DFT results

MgSbSe2Br (C2/m) by PBEsol (remark: without LO-TO splitting) → highest Γ-point phonon frequency 286 cm-1
PbRaTeO6 (P312) by PBEsol (remark: without LO-TO splitting) → highest Γ-point phonon frequency 640 cm-1
Nb2YO6 (C2/m) by PBEsol (remark: without LO-TO splitting) → highest Γ-point phonon frequency 774 cm-1
Au3RbSi (R3m) by PBEsol (remark: without LO-TO splitting) → highest Γ-point phonon frequency 291 cm-1
TlFr4Br5 (I4) by PET-MAD-S 1.6 (machine-learned potential) (remark: without LO-TO splitting) → highest Γ-point phonon frequency 82 cm-1
Pd3CoFe2 (P4/mmm) by PET-OMat-S (machine-learned potential) (remark: without LO-TO splitting) → highest Γ-point phonon frequency 236 cm-1
Cu3Au2 (R-3m) by PET-MAD-S 1.6 (machine-learned potential) (remark: without LO-TO splitting) → highest Γ-point phonon frequency 283 cm-1
NbPtAu (Cmcm) by SevenNet-l3i5 (machine-learned potential) (remark: without LO-TO splitting) → highest Γ-point phonon frequency 189 cm-1
NiBa2F6 (P-3m1) by PET-OMat-S (machine-learned potential) (remark: without LO-TO splitting) → highest Γ-point phonon frequency 432 cm-1
ordered Sn0.4Ge0.2Si0.4 (C2/m) by PBEsol (remark: without LO-TO splitting) → highest Γ-point phonon frequency 461 cm-1
ordered Cd0.8Zn0.2Te (Cm) by PET-MAD-S 1.6 (machine-learned potential) (remark: without LO-TO splitting) → highest Γ-point phonon frequency 172 cm-1
Cu6Ba2P3 (P-62m) by SevenNet-0 (machine-learned potential) (remark: without LO-TO splitting) → highest Γ-point phonon frequency 344 cm-1